Simulation summary

Formula & Symmetry & Case & Functional & Result \\
\hline
fluorite PuO$_{2}$ & - & nitrogen substituting for oxygen (N$_{\mathrm{O}}$), on 1 of 16 sublattice sites & SevenNet-l3i5 (machine-learned potential) & substitution energy 3.7 eV \\
ZnO & F-43m & H substituting for O, 6.25% H & DFT-r2SCAN & a 4.570 Å; mean dopant–neighbour distance over the 4 closest atoms 2.021 Å; change in average atomic volume 0.420 % \\
TiSc$_{4}$As$_{5}$ & I4/m, no. 87 & neutral arsenic vacancy (V$_{\mathrm{As}}$) (next to 5 Sc and 1 Ti), supercell size: 40 atoms & DFT-HSE06 & density of electronic states g(E) within roughly 0.4 eV on either side of the Fermi level 0.280 states/eV per atom \\
Ga$_{4}$NPAs$_{2}$ & I$\bar{4}$2m, no. 121 & (100) facet, 10.6 Å thick & DFT-HSE06 & electron affinity 4.1 eV \\
TiMo3 & Immm & (010) surface, 4.4 Å film & BEEF-vdW & density of electronic states g(E) within roughly 0.2 eV on either side of the Fermi level 1.492 states/eV per atom \\
SnSi$_{8}$C & P1, no. 1 & neutral tin interstitial (Sn$_{\mathrm{i}}$), 30-atom cell, chemical potentials of the pure elements & DFT-PBEsol & E$_{form}$ 2.0 eV \\
Cu$_{8}$Pt & I4/mmm, no. 139 & - & DFT-r2SCAN & density of electronic states g(E) within roughly 0.2 eV on either side of the Fermi level 0.282 states/eV per atom \\
Ga$_{2}$B$_{3}$N$_{5}$ & Cm, no. 8 & neutral gallium vacancy (V$_{\mathrm{Ga}}$) (site 2 of 2), 30-atom cell, chemical potentials of the pure elements & DFT-HSE06 & E$_{form}$ 5.3 eV \\